Simulation summary

| crystal | system | theory | remark | forward-barrier shift from zero-point motion with hydrogen [eV] | zero-point energy correction to the forward activation energy, with deuterium [eV] | zero-point vibrational energy correction to the reverse activation barrier, ordinary hydrogen (¹H) [eV] | change in reverse barrier height due to zero-point energy, D case [eV] | zero-point energy correction to the reaction energy, with hydrogen [eV] | difference in zero-point energy between products and reactants, with deuterium [eV] |
|---|---|---|---|---|---|---|---|---|---|
| •Si≡O3 defect near the SiO2/Si(001) interface | 3.1 Å into the amorphous SiO2 from interface 1, total charge 0, reaction: Si• + NH3 → Si-NH2 + H | r2SCAN | one path at one site in one model; the bonds that change differ from those named; the products have a lower arrangement; only H's modes are counted; not checked against measurements | -0.291 | -0.206 | 0.013 | 0.009 | -0.303 | -0.214 |